{"compound": "the reaction IrH(CO)4* → Ir(CO)4* + H* on Ir(111) precovered with 7.8 O per nm²", "system": "1.03 nm² cell", "method": "harmonic transition-state theory on rev-vdW-DF2", "remark": "this method missed its lab check on clean surfaces' barriers; the layer rearranges into a higher form than its reference, and a lower one may exist; may be too fast, as any rise to the separated fragments isn't counted", "log10 of the reaction probability per collision from the gas (300 °C, if the layer doesn't block it)": 0.0}
{"compound": "Ru(CO)5(ads) → Ru(CO)4(ads) + CO(ads) on Ru(0001)", "method": "harmonic transition-state theory on RPBE//rev-vdW-DF2", "remark": "it probably has a faster way to split", "log10 of the reaction probability per collision from the gas (300 °C)": 0.0}